We ran DFT-PBEsol on polar orthorhombic (Pca21) HfO2 with Sr on 6.25% of the cation sites and compensating vacancies on 3.12% of the O sites, with the dopants filling adjacent cation planes in turn, normal to the polar phase's b axis (stress-free, Hf30Sr2O62 cell, single domain, axis 1 the long one and 3 along the polarization as counted from fluorite) (remark: not checked against measurements) and found that its e33 is -1.19 C/m², its e31 is -1.71 C/m², its e32 is -1.40 C/m², its e15 is -0.44 C/m² and its e24 is 0.45 C/m².

We ran harmonic transition-state theory on r²SCAN+rVV10//rev-vdW-DF2 on the loss of one N atom from adsorbed CCN to the Rh(111) surface, leaving C2* and N* (remark: the same calculation in rev-vdW-DF2 missed its lab check on barriers; the slab's lower magnetic state isn't used) and found that its log10(kf/s⁻¹) at 200 °C is -8.4, its log10(kf/s⁻¹) at 300 °C is -4.8, its log10(kf/s⁻¹) at 400 °C is -2.3 and its 300 °C reverse rate constant per site at unit coverages, log10(k/s⁻¹) is -4.6.

We ran r²SCAN+rVV10 on a surface O atom (bonded to 3 Sn, and to Mo of the adsorbate; 1.5 Å below the adsorbate-free surface's top heavy atom) beside the adsorbed product of the step MoO2Cl2 → MoO2Cl* + Cl* on clean rutile-SnO2(110) slab (coverage = 0.78/nm2) (remark: the product may have lower forms) and found that its O-Sn bond length (min) is 2.10 Å, its largest bond length d(O–Sn) is 2.12 Å and its O–Mo(ads) bond length is 2.45 Å.

When the reaction Si2H6(g) → Si2H5* + H* (dissociative adsorption) at the two atoms of one dimer (bare Si and bare Si) on otherwise H-saturated Si(001)(2×1) (periodic surface cell, 2.36 nm²) is calculated with transition-state theory on r²SCAN+rVV10 (remark: this method missed its lab check on barriers), the log10 of the number of barrier crossings per second per free site from the gas at 1 Torr, 400 °C is 3.4, the log10 of the number of barrier crossings per second per free site from the gas at 1 Torr, 600 °C is 3.0, the log10 of the number of barrier crossings per second per free site from the gas at 1 Torr, 800 °C is 2.9, the log10 of the number of barrier crossings per second per free site from the gas at 1 Torr, 1000 °C is 2.7, the base-10 logarithm of the rate constant (s⁻¹) at 400 °C, with the adsorbed state as the initial state is 11.3 and the base-10 logarithm of the rate constant (s⁻¹) at 600 °C, with the adsorbed state as the initial state is 11.5.

We ran rev-vdW-DF2 on a 3-atom Ru cluster on the β-Si3N4(10-10) surface with NH2 and NH groups at 4.5 and 4.5 per nm², respectively (lowest-energy geometry found, no chemical reaction with the support) (remark: the same calculation in r2SCAN+rVV10 missed its lab check; may include a change of the surface itself; rests on an intact structure that is metastable against reacting with the surface) and found that its cluster binding energy per atom vs. separated adatoms on the surface (positive = bound) is 1.41 eV, its reaction energy for cluster(N) → cluster(N−1) + isolated adatom, all adsorbed is 2.44 eV, its energy per metal atom referenced to the bulk phase of the metal is 3.61 eV and its per-atom atomization energy of the supported cluster, to free atoms and the bare surface is 3.54 eV.

We ran r²SCAN + T-matrix and Boltzmann transport on substitutional Au on the Ga site in cubic gallium arsenide (-2 charge state, 1 × 10²⁰ defects per cm³, excluding phonon scattering by free carriers) (remark: this method missed its lab check on dopants that give free carriers; the defect's scattering is probably a little low) and found that its kL (T = 200 K) is 28.8 W m-1 K-1, its kL (T = 400 K) is 17.1 W m-1 K-1 and its kL (T = 600 K) is 12.2 W m-1 K-1.

When the reaction Ni(CH2CHCH2)(Cp)* → Ni(CH2CHCH)(Cp)* + H* on Al/Ni-terminated NiAl(110) is calculated with harmonic transition-state theory on optB88-vdW//rev-vdW-DF2 (remark: the same calculation in rev-vdW-DF2 missed its lab check on barriers), the log10(kf/s⁻¹) at 200 °C is 2.6, the log10(kf/s⁻¹) at 300 °C is 4.2, the log10(kf/s⁻¹) at 400 °C is 5.4, the 300 °C reverse rate constant per site at unit coverages, log10(k/s⁻¹) is -1.8 and the common logarithm of the reaction probability per molecule striking the surface from the gas at 300 °C is -6.7.

When the vapor-phase elimination of atomic Cl from ZrH2Cl to give ZrH2 is calculated with B2GP-PLYP-D3(BJ)//ωB97X-D3(BJ) (remark: not checked against measurements; a structure keeps a stray imaginary mode), the bond dissociation energy D_0 is 5.39 eV.

When Re at the Σ5 (001) twist grain boundary in bcc Mo (one impurity atom per 0.99 nm²) is calculated with DFT-r2SCAN (remark: only its sign was checked against measurements), the change in Griffith work of interfacial separation per solute atom (Rice-Wang, negative if embrittling), solute at the energetically preferred site on either fracture surface is 0.26 eV and the change in work of separation per unit area (solute at its most stable site on either fracture surface) is 0.04 J m-2.

When B on Si's site next to P on Si's site in α-quartz SiO2 (P3221) (charge +1, spin 1/2, about C1 symmetry, nucleus: Si with 4 O at 1.59 to 1.67 Å, 1.67 Å from the atom with the most spin) is calculated with PBEsol on HSE06 geometries (remark: the isotropic part lacks core polarization), the ²⁹Si isotropic hf coupling (Axx + Ayy + Azz)/3 is 15.0 MHz and the ²⁹Si anisotropic hyperfine parameter b (with A∥ = a + 2b) is -0.54 MHz.

We ran LAK on r²SCAN geometries on an In atom (bonded to 5 O; 2.81 Å from the defect) at interstitial H (charge -1; as a hydroxyl; nearest metals Zn at 2.4 Å, Zn at 2.4 Å, Zn at 2.5 Å, Zn at 2.5 Å and Ga at 2.6 Å) in amorphous InGaZnO4 of low density (4.75 g/cm³) (remark: such values missed their lab check, which had only other elements; a learned potential made the glass; it may ionize in a larger cell; metals trap two of the electrons, and in HSE06 such forms are almost never as stable as charge +1; the sign means little, as η is near 1) and found that its ¹¹⁵In C_Q is -137 MHz.

When MgCp2 adsorbed on amorphous HfO2 with 6.7 OH per nm² (molecular adsorption, coverage 0.84 nm⁻²) is calculated with ωB97M-V//r²SCAN+rVV10 (remark: not checked against measurements; partly dissociated, with a bond stretched by over 18%; one small patch, and a learned potential made the glass), the E_ads (negative for stable adsorption) is -1.66 eV.